DFT results

(11-20) CsLiTeCl6 surface (P312, No. 149), 9.9 Å thick film by HSE06 => CBM depth below vacuum 4.6 eV
In5Al3P3As5 (Pm, No. 6), neutral V_{As} (site 4 of 5), 32-atom supercell by r2SCAN+D3(BJ)-ATM => total magnetization of the cell 0.926 μ_B, largest local spin magnetic moment μ_spin 0.094 μ_B
Ga4NP3 (Pmm2, No. 25), Se_{P} (site 2 of 2), 1 of 12 replaced by r²SCAN => lattice parameter a 3.723 Å, b-axis lattice constant 7.481 Å, lattice parameter c 5.157 Å, average of the 4 shortest interatomic distances from the doping site 2.533 Å, volumetric strain based on volume per atom 1.328 %
(110) Sc3TiIr4 surface (P4/mmm, No. 123), 6.6 Å thick film by HISS (remark: doubtful) => density of states within about 0.2 eV of the Fermi energy 0.421 states/eV per atom